* clean AlN(10-10) slab, surface Al atom (bonded to 3 N, and to S of the adsorbate; 0.1 Å above the adsorbate-free surface's top heavy atom) beside reacted H2S (split into SH (on Al) and H (on N)), coverage 1.08 × 10¹⁴ cm⁻²: PBEsol ΔSCF on r2SCAN+rVV10 geometries (remark: its lab check passed, but had no case like this; its calibration, in a metal, may not carry over; other products may be lower) core-level Al 2p3/2 binding energy (from the vacuum level of the adsorbate-free surface, calibrated to one measured line) 77.97 eV
* clean α-Al2O3(0001), surface Al atom (bonded to 5 O; 0.6 Å below the adsorbate-free surface's top heavy atom) beside reacted Ta(NMe2)5 (split into C8H24N4Ta (on Al and O) and C2H6N (on Al)), coverage 0.73 × 10¹⁴ cm⁻²: r2SCAN ΔSCF on r2SCAN+rVV10 geometries (remark: its lab check passed, but had no case like this; its calibration, in a metal, may not carry over; other products may be lower) core-level Al 2p3/2 binding energy (from the vacuum level of the adsorbate-free surface, calibrated to one measured line) 78.17 eV
* clean RuAl(110) slab, Al atom (bonded to 2 C, and to 2 Ru of the surface) of intact adsorbed AlHMe2, coverage 1.00 × 10¹⁴ cm⁻²: r2SCAN ΔSCF on r2SCAN+rVV10 geometries (remark: its lab check passed, but had no case like this; partly dissociated, with a bond stretched by over 18%; its calibration, in a metal, may not carry over; at best metastable, as a reacted form is lower) core-level Al 2p3/2 binding energy (from the Fermi level, calibrated to one measured line) 71.80 eV
* clean Al(111) surface, surface Al atom (bonded to 6 Al, and to Cl and Mo of the adsorbate; 0.3 Å above the adsorbate-free surface's top heavy atom) beside the adsorbed product of the step MoOCl4 → MoOCl3* + Cl*, coverage 0.91 × 10¹⁴ cm⁻²: PBEsol ΔSCF on r2SCAN+rVV10 geometries (remark: its lab check passed, but had no case like this; the product may have lower forms) core-level Al 2p3/2 binding energy (from the Fermi level, calibrated to one measured line) 73.10 eV, core-level Al 2p3/2 binding-energy shift (relative to the substrate's own line) 0.45 eV
* amorphous SiO2 with 4.1 OH groups/nm², Al atom (in C4H10Al; bonded to 2 C, and to O of the surface) of reacted AlEt3 (split into C4H10Al (on O) and C2H5 (on Si)), coverage 0.69 × 10¹⁴ cm⁻²: HSE06 ΔSCF on r2SCAN+rVV10 geometries (remark: its lab check passed, but had no case like this; one small patch, and a learned potential made the glass; the surface is metastable, as it has a lower form; its calibration, in a metal, may not carry over; other products may be lower) core-level Al 2p3/2 binding energy (from the vacuum level of the adsorbate-free surface, calibrated to one measured line) 79.30 eV
* clean NiAl(110) slab, surface Al atom (bonded to 6 Ni and 3 Al, and to O of the adsorbate; 0.2 Å above the adsorbate-free surface's top heavy atom; one of 2 alike) beside intact adsorbed Si(OEt)4, coverage 1.08 × 10¹⁴ cm⁻²: r2SCAN ΔSCF on r2SCAN+rVV10 geometries (remark: its lab check passed, but had no case like this; partly dissociated, with a bond stretched by over 18%; its calibration, in a metal, may not carry over) core-level Al 2p3/2 binding energy (from the Fermi level, calibrated to one measured line) 72.79 eV